With GGA-PBEsol, we obtain for a (11-20) film of CdHgTe2 (about 9 Å thick ({110} on the underlying cubic axes), with Se for the outermost Te) a mean nearest-neighbour distance of 2.665 Å, a thickness d from the bottommost to the topmost atom of 6.926 Å and a substituent–host nearest-neighbor distance in the film of 2.612 Å.
With GGA-PBEsol, we obtain for a (11-20) slab of hexagonal NiPt (space group #187) (8.0 Å thick layer) a mean nearest-neighbour distance of 2.477 Å, a film thickness (nucleus to nucleus) of 6.624 Å and a minimum interatomic distance of 2.406 Å.
Calculations on a (10-10) slab of wurtzite HgSe (15.1 Å thick layer) with GGA-PBEsol yield a mean nearest-neighbour distance of 2.621 Å, a film thickness (nucleus to nucleus) of 12.99 Å and a minimum interatomic distance of 2.546 Å.
With GGA-PBEsol, we obtain for a (110) slab of Cr2Al (thickness ~8 Å, Si replacing the outermost Al atoms) a mean nearest-neighbour distance of 2.348 Å, a thickness d from the bottommost to the topmost atom of 6.326 Å and a substituent–host nearest-neighbor distance in the film of 2.593 Å.
With r²SCAN, we obtain for a (11-20) slab of rhombohedral MgSiN2 (space group #166) (5.7 Å thick layer) a mean nearest-neighbour distance of 1.831 Å, a film thickness (nucleus to nucleus) of 4.865 Å and a minimum interatomic distance of 1.722 Å.
Calculations on a (010) slab of orthorhombic Ta3CN2 (space group #38) (9.0 Å thick layer) with GGA-PBEsol yield a mean nearest-neighbour distance of 2.037 Å, a film thickness (nucleus to nucleus) of 8.074 Å and a minimum interatomic distance of 1.964 Å.
With GGA-PBE, we obtain for a (001) slab of karrooite (MgTi2O5) (space group #63) (5.1 Å thick layer) a mean nearest-neighbour distance of 1.826 Å, a film thickness (nucleus to nucleus) of 4.141 Å and a minimum interatomic distance of 1.689 Å.
Calculations on a 2D sheet of monoclinic ZrPtS2Te2 (space group #6) (1L) with rev-vdW-DF2 yield a mean nearest-neighbour distance of 2.548 Å, a thickness d from the bottommost to the topmost atom of 3.538 Å, an a-axis length of 3.736 Å and a b lattice parameter of 6.193 Å.
With GGA-PBE, we obtain for the (110) surface of TlI (space group Fm-3m) (7.6 Å film) a mean nearest-neighbour distance of 3.488 Å, a film thickness (nucleus to nucleus) of 4.914 Å and a minimum interatomic distance of 3.457 Å.
With GGA-PBEsol, we obtain for a (100) slab of orthorhombic SrCu2O3 (space group #59) (3.9 Å thick layer) a mean nearest-neighbour distance of 1.942 Å, a film thickness (nucleus to nucleus) of 2.274 Å and a minimum interatomic distance of 1.838 Å.
Calculations on the (110) surface of CoFe (space group Pm-3m) (15.6 Å film) with LDA yield a mean nearest-neighbour distance of 2.369 Å, a film thickness (nucleus to nucleus) of 13.75 Å and a minimum interatomic distance of 2.302 Å.
With GGA-PBEsol, we obtain for a (001) slab of monoclinic RuNiSi2 (space group #4) (9.1 Å thick layer) a mean nearest-neighbour distance of 2.352 Å, a film thickness (nucleus to nucleus) of 7.540 Å and a minimum interatomic distance of 2.330 Å.